Simulation summary

According to harmonic transition-state theory on RPBE//rev-vdW-DF2, the reaction Ru(acac)3* + H* → Ru(acac)2* + Hacac* on Ru(0001) precovered with 7.5 H per nm² (1.59 nm² cell, Hacac: acetylacetone (enol), acac: acetylacetonate) (remark: the barrier may be too low, as DFT didn't follow the whole path; DFT didn't follow the whole path; may be too fast, as any rise to the separated fragments isn't counted) has a log₁₀(k1/s⁻¹), forward step, per site with θ = 1 for each adsorbed reactant, T = 200 °C of -4.1, a log₁₀(k1/s⁻¹), forward step, per site with θ = 1 for each adsorbed reactant, T = 300 °C of -1.0 and a log₁₀(k1/s⁻¹), forward step, per site with θ = 1 for each adsorbed reactant, T = 400 °C of 1.1.

At the harmonic transition-state theory on optB88-vdW//rev-vdW-DF2 level, the reaction MoHCp2* → MoH(Cp)* + (Cp)* on Mo(111) (remark: the same calculation in rev-vdW-DF2 missed its lab check on barriers; the barrier may be too low, as DFT didn't follow the whole path; the barrier may be far too high, as the path may not begin at the reactant's lowest pose) shows a base-10 logarithm of the forward reaction rate constant in s⁻¹ at 200 °C of 4.8, a base-10 logarithm of the forward reaction rate constant in s⁻¹ at 300 °C of 6.1, a base-10 logarithm of the forward reaction rate constant in s⁻¹ at 400 °C of 7.0 and a log10 kb (s⁻¹ per site, unit coverages) at 300 °C of 0.1.